First-principles data

| formula | space group | case | method | remark | ionization potential (IP) [eV] | measured |
|---|---|---|---|---|---|---|
| ZnB₂C₈N₈ | #164 | (0001)-oriented surface | r2SCAN+rVV10 | - | 10.08 | - |
| Na₃CaTbMo₄O₁₆ | #2 | (001)-oriented surface | r2SCAN meta-GGA | 4f levels left out | 7.42 | - |
| MgInGaO4 | Imma | (110) surface | r2SCAN meta-GGA | - | 6.00 | - |
| HfTiO₄ | #18 | (102)-oriented surface | r2SCAN+rVV10 | - | 7.85 | - |
| ThNbN3 | Cmcm | (010) surface | r2SCAN meta-GGA | - | 5.75 | - |
| NaErF₄ | #141 | (112)-oriented surface | r2SCAN meta-GGA | 4f levels left out | 9.01 | - |
| weberite-type Ho₃TaO₇ | - | (011)-oriented surface | r2SCAN meta-GGA | 4f levels left out | 6.47 | - |
| orthorhombic MgSiN2 | Pna21 | (100) surface | r2SCAN+rVV10 | - | 4.94 | - |
| CuAlSnS₄ | #74 | (001)-oriented surface | r2SCAN+rVV10 | - | 5.91 | - |
| Cs₂HgSiTe₄ | #121 | (110)-oriented surface | r2SCAN+rVV10 | - | 3.17 | - |
| Cu₃NbO₄ | #62 | (010)-oriented surface | r2SCAN meta-GGA | - | 5.20 | - |
| LiNd2RuO6 | P21/c | (011) surface | r2SCAN meta-GGA | 4f levels left out | 4.36 | - |
| CaMg₁₇Zn₁₈Se₁₈S₁₈ | #156 | (112̄0)-oriented surface | r2SCAN meta-GGA | - | 6.25 | - |
| Cu₂MgSnSe₄ | #31 | (010)-oriented surface | r2SCAN meta-GGA | - | 5.14 | - |
| Mg₄TeSe₃ | #31 | (010)-oriented surface | r2SCAN+rVV10 | - | 6.11 | - |
| FePdF₆ | #148 | (011̄2)-oriented surface | r2SCAN+U | - | 8.19 | - |
| Ba₂ZnN₂ | #139 | (110)-oriented surface | r2SCAN meta-GGA | - | 2.67 | - |
| orthorhombic Al₂Mo₃O₁₂ | - | (100)-oriented surface | r2SCAN meta-GGA | - | 8.49 | - |
| AgSbSe2 | Pnma | (015) surface | r2SCAN+rVV10 | - | 5.36 | - |
| AgZnInTe3 | Cm | (010) surface | r2SCAN+rVV10 | - | 5.30 | - |
| wurtz-stannite AgCd₂GaS₄ | - | (110)-oriented surface | r2SCAN meta-GGA | - | 6.03 | - |
| rock-salt CaO | #225 | (100)-oriented surface | r2SCAN meta-GGA | - | 4.25 | - |
| Ruddlesden-Popper Sr₃Mn₂O₇ | - | (101)-oriented surface | r2SCAN meta-GGA | - | 4.82 | - |
| R-Nb₂O₅ | #12 | (311)-oriented surface | r2SCAN meta-GGA | - | 8.87 | Nb2O5 (phase not stated): ionisation energy 7.79 eV |
| KAg2TaSe4 | Ama2 | (010) surface | r2SCAN+rVV10 | - | 5.20 | - |
| langasite-type Sr₃Fe₃TaSi₂O₁₄ | - | (101̄0)-oriented surface | r2SCAN meta-GGA | - | 5.89 | - |
| La₄NiO₈ | #65 | (021)-oriented surface, no spin | r2SCAN+U+rVV10 | - | 3.92 | - |
| SbSeI | Pnma | (101) surface | r2SCAN+rVV10 | - | 5.99 | - |
| Cs₄Ca₃F₁₀ | #139 | (001)-oriented surface | r2SCAN meta-GGA | - | 6.39 | - |
| Hg3CdS4 | I-42m | (001) surface | r2SCAN+rVV10 | - | 5.84 | - |
| perovskite HoScO₃ | - | (121)-oriented surface | r2SCAN meta-GGA | 4f levels left out | 6.46 | - |
| CdGa₂GeN₄ | #121 | (102)-oriented surface | r2SCAN meta-GGA | - | 5.53 | - |